We ran DFT-PBEsol on the (100) surface of CeRuAsO (P4/nmm) (4.1 Å film) and found that its density of electronic states g(E) within roughly 0.2 eV on either side of the Fermi level is 1.358 states/eV per atom, its spin polarization near the Fermi level is 13.99 % and its maximum local spin moment is 0.179 Bohr magnetons.
When a (010) slab of N2TiZr2 (C2/m, #12) (4.6 Å film) is calculated with DFT-HSE06, the density of electronic states g(E) within roughly 0.2 eV on either side of the Fermi level is 0.350 states/eV per atom.
We ran DFT (LDA) on a (010) slab of CSi (Cm, #8) (7.4 Å film) and found that its density of electronic states g(E) within roughly 0.2 eV on either side of the Fermi level is 0.361 states/eV per atom.
We ran DFT-PBEsol on a sheet of ReOF2 (C2/m) (1 layer) and found that its density of electronic states g(E) within roughly 0.2 eV on either side of the Fermi level is 0.194 states/eV per atom.
We ran optB88-vdW on a (100) slab of AgAuSc (P4/nmm, #129) (8.8 Å film) and found that its density of electronic states g(E) within roughly 0.2 eV on either side of the Fermi level is 0.613 states/eV per atom.
When a (110) slab of CoFe2 (I4/mmm, #139) (7.9 Å film) is calculated with DFT-r2SCAN, the density of electronic states g(E) within roughly 0.2 eV on either side of the Fermi level is 0.571 states/eV per atom, the spin polarization near the Fermi level is -54.55 % and the maximum local spin moment is 3.095 Bohr magnetons.
When La3CSb (P63/mmc) is calculated with DFT-r2SCAN, the density of electronic states g(E) within roughly 0.2 eV on either side of the Fermi level is 0.961 states/eV per atom.
When a (11-20) slab of LuPPt (P-6m2, #187) (10.1 Å film) is calculated with DFT (LDA), the density of electronic states g(E) within roughly 0.2 eV on either side of the Fermi level is 0.342 states/eV per atom.
We ran r2SCAN+rVV10 on the (11-20) surface of Pt2PdNi4 (R3m) (5.3 Å film) and found that its density of electronic states g(E) within roughly 0.2 eV on either side of the Fermi level is 0.682 states/eV per atom, its spin polarization near the Fermi level is -42.74 % and its maximum local spin moment is 1.273 Bohr magnetons.
We ran r2SCAN+SOC on the (110) surface of YSc4 (I4/mmm) (9.3 Å film) and found that its density of electronic states g(E) within roughly 0.2 eV on either side of the Fermi level is 2.443 states/eV per atom.
We ran DFT (LDA) on a (010) slab of P2Ru3Ti (Pmc2_1, #26) (6.8 Å film) (remark: doubtful: the average over energy may be far from the value at the Fermi level itself, and can even change the other way) and found that its density of electronic states g(E) within roughly 0.2 eV on either side of the Fermi level is 0.712 states/eV per atom.
When a (11-20) slab of AsAuSr (P-6m2, #187) (6.7 Å film) is calculated with DFT-PBEsol, the density of electronic states g(E) within roughly 0.2 eV on either side of the Fermi level is 0.221 states/eV per atom.